Q: What does GGA-PBE give for Zr5AgSb3 in P63/mcm, No. 193 (+1.6% uniaxial strain along [11-20])?
A: The volume is 22 Å³/atom.